Simulation summary

Within LAK on r2SCAN geometries, an In atom (neighbours O at 2.09, 2.14 and 2.17 Å; H at 2.25 Å; nearest metal Zn at 2.79 Å; 1.63 Å from the defect) with the most spin in its sphere at an O vacancy holding one H (charge 0; as H on metal; the missing O was bonded to 1 In and 3 Zn; nearest metals In at 1.6 Å, Zn at 2.2 Å, Zn at 2.3 Å, Zn at 3.0 Å and In at 3.2 Å) in InGaZnO4 with an amorphous structure (remark: not checked against measurements; a learned potential made the glass; it may ionize in a larger cell; the isotropic part lacks core polarization; this form is never the stable one in HSE06) is found to have an A_iso(¹¹⁵In) of 4251 MHz, a ¹¹⁵In HFCC (smallest-magnitude principal component) of 4173 MHz, a middle eigenvalue of the In-115 hyperfine matrix (ordered by magnitude) of 4178 MHz and a largest-magnitude principal value of the ¹¹⁵In hyperfine tensor of 4401 MHz.